Calculated properties

Br2CdI2Pb [C2/m] was studied in PET-MAD-S 1.6+D3(BJ) (machine-learned potential), where its lowest optical phonon at the zone centre (negative if imaginary) equals 32.12 cm⁻¹.